| compound | system | functional | remark | isotropic hyperfine parameter a of ¹⁸⁹Os [MHz] |
|---|---|---|---|---|
| α-alumina | Os_Al, charge +2, spin 3/2, about C3 symmetry, nucleus: Os with 6 O at 1.91 to 1.96 Å, part of the defect and with the most spin | DD-PBE0 on HSE06 geometries | transition-metal guests' couplings missed their lab check; much of the isotropic part may be the PAW potential's error; the PAW potential made test molecules' isotropic parts too large; the orbital term is left out, and may be large; the isotropic part lacks core polarization | -393 |